DFT results

Task: estimate the transition-state theory on rev-vdW-DF2//r²SCAN+rVV10 result for MoO2Cl2 adsorbed on a full inhibitor layer of (dimethylamino)trimethylsilane (bound by SiMe3(NMe2) + F* → C2H6N* + SiC3H9F; 2.5 per nm²), less one molecule per cell, on F-terminated amorphous HfO<sub>2</sub> (6.7 F nm⁻²) (in-plane cell area 1.19 nm²) (remark: not checked against measurements; one patch of a glass that a learned potential made; the slab has a lower form; with estimated vibrations).
Answer: E<sub>a</sub>(molecular desorption, 400 °C) in the Arrhenius rate law 0.99 eV, log10 k<sub>des</sub> (k<sub>des</sub> in s⁻¹) for desorption of the intact molecule at 250 °C 8.5, log10 k<sub>des</sub> (k<sub>des</sub> in s⁻¹) for desorption of the intact molecule at 400 °C 10.7 and log10 k<sub>des</sub> (k<sub>des</sub> in s⁻¹) for desorption of the intact molecule at 550 °C 12.0

Q: What does transition-state theory on rev-vdW-DF2//r²SCAN+rVV10 give for MoCl5 adsorbed on a full inhibitor layer of (dimethylamino)dimethyl(octyl)silane (bound by SiMe2(nOct)(NMe2) + H* → SiC10H23* + C2H7N; 2.8 per nm²), less one molecule per cell, on amorphous SiO<sub>2</sub> with 4.1 OH/nm² (in-plane cell area 1.45 nm²) (remark: not checked against measurements; a better pose may have been missed; one patch of a glass that a learned potential made; the reference layer relaxed to a lower form; the slab has a lower form; with estimated vibrations)?
A: The E<sub>a</sub>(molecular desorption, 400 °C) in the Arrhenius rate law is 0.47 eV, the log10 k<sub>des</sub> (k<sub>des</sub> in s⁻¹) for desorption of the intact molecule at 250 °C is 12.0 and the log10 k<sub>des</sub> (k<sub>des</sub> in s⁻¹) for desorption of the intact molecule at 400 °C is 13.0.